Calculated properties

## MgSnGe2Sb4 in Cm
DFT-PBE results
density of states within about 0.2 eV of the Fermi level: 0.406 states/eV per atom

## ordered In$_{0.25}$Ga$_{0.75}$Se$_{0.75}$S$_{0.25}$ in No. 156
SevenNet-l3i5+D3(BJ) (machine-learned potential) results
formation energy: -0.55 eV/atom

## In2GaSb3 in P3m1
DFT-PBE results
remark: doubtful
shear modulus (Hill average): 20.40 GPa
Young's modulus (Hill average): 52.04 GPa
elastic constant C11: 68.91 GPa
elastic constant C12: 22.31 GPa
elastic constant C13: 23.62 GPa
elastic constant C33: 70.81 GPa

## NbBiLi$_2$O$_6$ in No. 148, +0.5% biaxial strain parallel to (0001)
DFT-PBE results
energy relative to the unstrained cell: 0.256 meV/atom
mean in-plane stress, positive in tension: 0.972 GPa